Simulation summary

| formula | symmetry | functional | remark | formation energy [eV per atom] | measured |
|---|---|---|---|---|---|
| Cs2SnCl4Br2 | #12 | PET-OMAD-S (machine-learned potential) | - | -1.49 | - |
| AgCuCdGeS4 | #82 | SOGGA | - | -0.37 | - |
| VCl3 | R-3c | SCAN | doubtful: it includes the strain energy of another functional's geometry | -1.56 | VCl3 (BiI3 type, R-3): formation enthalpy = -581 kJ/mol |
| Tl2ZrBr6 | #12 | r2SCAN | - | -1.51 | - |
| CuAgBi | #186 | WC | doubtful: it includes the strain energy of another functional's geometry | 0.23 | - |
| GeNb2GaSb2 | #115 | HSE06 | - | -0.44 | - |
| HgZn4STe4 | R3m | r²SCAN-L | doubtful: it includes the strain energy of another functional's geometry | -0.47 | - |
| ZrMoTiTe6 | #146 | BEEF-vdW | - | -0.51 | - |
| Ge2Si | #156 | PET-MAD-S 1.6 (machine-learned potential) | - | 0.01 | - |
| In2Al3GaP4Sb2 | #8 | PBEsol | - | -0.23 | - |
| YZrSnC | P63mc | SOGGA | - | -0.77 | - |
| Ti2V2C3N | #65 | BEEF-vdW | - | -0.82 | - |
| NaBaAs | #216 | PBEsol | - | -0.83 | - |
| HgGaAlTe3Se | P1 | PBEsol | - | -0.36 | - |
| Ti2MoNi | #123 | HSE06 | - | -0.24 | - |
| ZrTaSi | #129 | optB86b-vdW | - | -0.71 | - |
| HfTi2In3 | #164 | PBEsol | - | -0.07 | - |
| TaNi2In | #225 | r²SCAN+rVV10 | - | -0.21 | - |
| W2TaSi6 | Fmmm | optB88-vdW | doubtful: it includes the strain energy of another functional's geometry | -0.20 | - |
| LaNi4Cu | #216 | r2SCAN | - | -0.10 | LaNi4Cu (P6/mmm): formation enthalpy = -143.1 kJ/mol (298 K) |
| Mg4ZnS3Se2 | #8 | BLYP | - | -1.41 | - |
| YScIn2N4 | #123 | vdW-DF3-opt1 | - | -0.94 | - |
| Li2PtSb | #216 | HSE06 | - | -0.79 | - |
| Ta3MoGa2C2 | #156 | HSE06 | - | -0.52 | - |